(010)-oriented m-HfO₂ surface, 5.2 Å thick film by HSE06@PBE -> calculated band gap 3.43 eV; vs experiment: bulk HfO2 (monoclinic, P21/c): band gap = 6.0 eV (approximate)
Si2CGe in P3m1 by PET-OMAD-S (machine-learned potential) -> energy of formation 0.27 eV/atom
(010)-oriented PtCu₃ surface in C2/m, 6.8 Å thick film by PBEsol -> surface energy 2.04 J/m2
Ga₄SbAs₂P in P4̄2m by PET-OMat-S (machine-learned potential) -> shear modulus (Hill average) 37.40 GPa, Young's modulus (Hill average) 92.20 GPa, highest zone-centre vibration of the computed cell 306.8 cm⁻¹, energy of mixing from Ga4As3P and Ga4Sb3P in the P-43m structure 18.72 meV/atom
(112̄0)-oriented NiGe surface in R3̄m, 9.8 Å thick film by PW91 (remark: doubtful: it includes the strain energy of another functional's geometry) -> surface energy 0.62 J/m2
BaSrMgTeO₆ in F4̄3m, N dopant on an O site, with 16.7% nitrogen by PBE -> net spin moment of the cell 1 μB, largest spin moment on one atom 0.278 μB
(110)-oriented PbSnO₂ surface in Imma, 7.9 Å thick film by LDA -> ionization energy 4.92 eV
(100)-oriented MoP₂ surface in C2/m, 11.1 Å thick film by PBE -> density of states within about 0.2 eV of the Fermi level 0.378 states/eV per atom
Fe₃NiAsP in Pmn2₁ by MACE-MPA-0 (machine-learned potential) -> shear modulus (Hill average) 48.67 GPa, Young's modulus (Hill average) 131.0 GPa, highest zone-centre vibration of the computed cell 336.7 cm⁻¹, energy of mixing from Fe3NiP2 and Fe3NiAs2 in the Pmn21 structure -13.84 meV/atom, Poisson's ratio (Hill average) 0.345, longitudinal speed of sound in a polycrystal 5.136 km/s
Ba₂SrCdFe₂O₆ in C2/m by SevenNet-l3i5 (machine-learned potential) -> transverse speed of sound in a polycrystal 2.777 km/s, elastic Debye temperature 363.1 K
BeTiCTe in R3m by PBEsol -> volume 15.0 Å³/atom
MgCdTe2 in R3m, V substituting for Cd, under +0.75% of biaxial strain in the (0001) plane ({111} on the underlying cubic axes), 25% V by PBE -> net spin moment of the cell 3 μB, largest spin moment on one atom 2.406 μB
ordered Ga₀.₇₅In₀.₂₅Sb in Cm, Cd dopant on an In site, 1/4 substitution by PBE -> calculated gap between filled and empty levels 0.000 eV
In₂Ga₂SbP₃ in R3m by SevenNet-l3i5 (machine-learned potential) -> energy of formation -0.24 eV/atom
(112̄0)-oriented NaYF₄ surface in R3̄m, 5.7 Å thick film by LDA -> electron affinity 1.97 eV
PdAu, (110) thin film, roughly 10 Å in thickness, a {100} face of the cubic parent, outermost gold substituted with copper by r2SCAN+SOC -> density of states within about 0.2 eV of the Fermi level 0.702 states/eV per atom
Ga₆PAs₅ in P3m1, Zn dopant on a Ga site (site 1 of 6), 1/18 substitution by LDA (remark: doubtful: it includes the strain energy of another functional's geometry) -> substitution energy 0.65 eV
FeTeSe in Pmn2₁ by r2SCAN -> volume 18.8 Å³/atom
LaLuN2 in P4/mmm, (110) surface, 7.5 Å film by LDA -> work function 2.90 eV
(100)-oriented W₂MoSi₆ surface in C2/m, 15.6 Å thick film by r2SCAN+SOC -> work function 4.58 eV
ordered GeS₀.₅Se₀.₅ in Pmc2₁, two-dimensional (2D) nanosheet, 3 layers thick by rev-vdW-DF2 -> cleavage energy 0.48 J/m2
WMoN2 in P63/mmc, Ti substituting for W, 1 in 8 by WC -> density of states within about 0.4 eV of the Fermi level 0.328 states/eV per atom
ordered MoS₀.₂₅Te₁.₇₅ in P3m1, neutral Te vacancy (site 3 of 7), 36-atom simulation cell by r2SCAN -> calculated gap between filled and empty levels 0.000 eV
TaGe2 in P3212 by optB88-vdW -> density of states within about 0.4 eV of the Fermi level 0.320 states/eV per atom
(100)-oriented TiMoCu₂ surface in Pmn2₁, 4.4 Å thick film by PBE -> surface energy 1.58 J/m2
Ni3Fe, (111) film, about 8 Å thick, with Pt for the outermost Ni by PBEsol -> work function 5.46 eV
(110)-oriented LiAg₂Ga surface in Fm3̄m, 9.0 Å thick film by SevenNet-l3i5 (machine-learned potential) -> surface energy 0.65 J/m2
VS₂ in P3̄m1 by PBE+D3(BJ) -> volume 15.9 Å³/atom
ZrSnS₄ in P2/m, two-dimensional (2D) nanosheet, layer number N = 1 by PBE+D3(BJ) -> mean electron mass 0.36 m_e
(100)-oriented Co₂Cu surface in I4/mmm, 6.4 Å thick film by r2SCAN -> net moment 1.26 μB/atom
Ga2TeSe in R3m, under -1% of biaxial strain in the (0001) plane (on the ordered crystal's own axes) by PBE+D3(BJ) -> lattice constant a 3.899 Å, lattice constant c 24.49 Å
Mg2Pd3O8 in P63mc, Au substituting for Pd, 1 in 6 by r2SCAN (remark: doubtful) -> net spin moment of the cell 1 μB, largest spin moment on one atom 0.363 μB